Calculated properties

Q: What does LAK on r²SCAN geometries give for an O atom (bonded to 1 Ga and 2 Zn; 3.59 Å from the defect) at an O vacancy holding one H (charge -1; as H on metal; the missing O was bonded to 2 In and 1 Zn; nearest metals In at 2.0 Å, In at 2.1 Å, Zn at 2.7 Å, Zn at 3.5 Å and In at 3.6 Å) in amorphous InGaZnO4 of low density (5.53 g/cm³) (remark: such values missed their lab check; a learned potential made the glass; it may ionize in a larger cell; metals trap two of the electrons, and in HSE06 such forms are almost never as stable as charge +1)?
A: The quadrupole coupling C_Q of ¹⁷O is 4.89 MHz.

Q: What does ωB97M-V//PBE0-D3(BJ) give for the gas-phase reaction TaH3Cp2 → TaH2Cp2 + H (remark: not checked against measurements)?
A: The reaction enthalpy at 298 K is 262.0 kJ/mol.

Q: What does rev-vdW-DF2 give for CHCC(C)CHCHC* + O* -> CCHCHC(C)CC* + OH* on Ir (211) (remark: not checked against measurements)?
A: The reaction energy (each species adsorbed separately) is 0.32 eV.

Q: What does r²SCAN+rVV10 give for 1-hexyne adsorbed on amorphous Si3N4 with 4.3×10¹⁴ cm⁻² NH2 and 4.3×10¹⁴ cm⁻² NH (1.16 nm² periodic slab model) (remark: not checked against measurements; one patch of a glass that a learned potential made; the slab has a lower form)?
A: The molecular adsorption energy (negative if bound) is -0.79 eV.

Q: What does HSE06 on r²SCAN geometries give for an O atom (bonded to 2 Ga and 1 Zn; 3.61 Å from the defect) at an O vacancy (charge +2; the missing O was bonded to 4 Zn; nearest metals Zn at 2.2 Å, Zn at 2.6 Å, Zn at 3.0 Å, Ga at 3.1 Å and Zn at 3.2 Å) in amorphous Ga-Zn-O with Ga:Zn = 1:2 (remark: such values missed their lab check; a learned potential made the glass)?
A: The quadrupole coupling C_Q of ¹⁷O is 5.91 MHz.

Task: estimate the r²SCAN result for a free-standing wire, 0.85 nm across and running along [111], of nickel monoaluminide in Pm-3m (Al12Ni12 per period, 24 atoms in total).
Answer: density of states at the Fermi level 0.487 states/(eV atom)

Task: estimate the r²SCAN+rVV10 result for the etch step (*O)SiF3 + CF4(g) → *OCF3 + SiF4(g) (CF4 breaking the last Si-O back bond; once the site has reacted with 1 HF) on a-SiO2 with a surface fluorine concentration of 4.1 at./nm² (at the Si atom initially coordinated to three F at 1.56, 1.57 and 1.57 Å and one O at 1.61 Å, breaking the 1.61 Å bond, 1.45 nm² supercell) (remark: this method missed its lab check on barriers; one patch of a glass that a learned potential made; one site of one small amorphous model; the surface is metastable, as it has a lower form).
Answer: activation barrier (from the adsorbed state) 2.95 eV, transition-state energy (relative to the separated reactants) 2.74 eV, reverse barrier (from the adsorbed products) 3.14 eV and overall barrier (largest rise from any state to a later one, desorption included) 2.95 eV

Task: estimate the r²SCAN result for the four-layer hexagonal inclusion on (111) in zinc sulfide in F-43m (both boundaries taken together).
Answer: expansion normal to the fault 0.037 Å and step in an electron's potential energy across the fault (going towards the cation face) 0.044 eV

Task: estimate the ωB97M-V/SMD//B3LYP-D4 with no outer waters result for aqueous [Ni(C4H5O6)(H2O)4]⁺ (octahedral, triplet, ligand bound by 1 alcohol OH and 1 carboxyl O, protonated at alcohol O, carboxyl O and coordinated alcohol O; ligand, in any protonation state: L-tartrate).
Answer: Wiberg bond order from Ni to the ligand's carboxyl O 0.19, Wiberg bond order from Ni to the ligand's alcohol OH 0.15, lowest Wiberg bond order from Ni to water 0.16 and highest Wiberg bond order from Ni to water 0.17

Q: What does rev-vdW-DF2 give for the Sn adatom defect in free-standing monolayer WSe2 (2H phase) (remark: such values missed their lab check)?
A: The transition level above valence band (+2/+1) is -0.48 eV, the transition level below conduction band (+2/+1) is 2.08 eV, the transition level relative to the vacuum level (+2/+1) is -5.79 eV, the transition level above valence band (+1/0) is 0.45 eV, the transition level below conduction band (+1/0) is 1.15 eV and the transition level relative to the vacuum level (+1/0) is -4.87 eV.

Q: What does ωB97X-D3(BJ) give for gaseous Ru(CO)3(CNMe)⁻ (doublet, anion of: tricarbonyl(methyl isocyanide)ruthenium)?
A: The shortest Ru-C distance (center to ligand) is 1.880 Å, the longest Ru-C distance (center to ligand) is 1.917 Å, the smallest C-Ru-C angle is 95 degrees and the largest C-Ru-C angle is 153 degrees.

Q: What does DD-PBE0 on HSE06 geometries give for O_C–O_C in 4H-silicon carbide (4H polytype, charge +1, spin 1/2, on the hexagonal site of C and the hexagonal site of C, about C1 symmetry, nucleus: O with 2 Si at 1.68 to 1.71 Å, part of the defect, 2.32 Å from the atom with the most spin) (remark: this charge is never the stable one)?
A: The isotropic ¹⁷O hyperfine coupling a is -74.4 MHz, the axial ¹⁷O hyperfine coupling b (A∥ = a + 2b) is -9.18 MHz and the net spin on the atom (in its Voronoi cell) is 0.078 electrons.

Task: estimate the r²SCAN with HSE06 band edges result for Sb_W in tungsten trioxide in P21/c (at the chemical-potential limit giving the lowest formation energy, Δμ(Sb) = -2.29 eV, Δμ(W) = -5.96 eV (elemental references)) (remark: not checked against measurements).
Answer: formation energy with Fermi level at valence band top (charge +2) 0.64 eV, formation energy with Fermi level at valence band top (charge 0) 2.12 eV, formation energy with Fermi level at valence band top (charge -1) 3.08 eV and formation energy with Fermi level in mid gap 1.53 eV

Q: What does ωB97M-V/C-PCM//B3LYP-D4 give for the aqueous cleavage of the Si-N bond of Si(NHSiH3)3-NH2 (a cluster model of silicon nitride) by water (helped by HF) (3 further explicit waters, etchant at 1 mol/L, associative path) (remark: this method missed its lab check; the change with temperature is unreliable; ωB97M-V's Si-N barriers are far below those from measured etch rates)?
A: The log10 of the Eyring rate per bond in s⁻¹ (80 °C, 1 mol/L of etchant) is 1.1.

Q: What does PBE0-D3(BJ)//ωB97X-D3(BJ) give for the gas-phase dissociative ionization e⁻ + SiH2(OEt)2 → SiH2(OEt) + OEt⁺ (rearranged) + 2 e⁻ (remark: not checked against measurements)?
A: The thermochemical threshold energy at 0 K is 11.11 eV.

Task: estimate the HSE06 result for Vac_O–Vac_Zr in baddeleyite (zirconia) (charge -3, spin 1/2, on the O site with 3 Zr at a mean 2.09 Å, about C1 symmetry, nucleus: Zr with 7 O at 2.06 to 2.28 Å, 3.39 Å from the atom with the most spin) (remark: hardly checked against measurements for such a metal; much of the isotropic part may be the PAW potential's error; the isotropic part is numerically unsure by about 3 MHz; the orbital term is left out, and may be large; the isotropic part lacks core polarization).
Answer: principal ⁹¹Zr hyperfine value (smallest in size) -9.06 MHz, principal ⁹¹Zr hyperfine value (middle in size) -10.4 MHz and principal ⁹¹Zr hyperfine value (largest in size) -11.2 MHz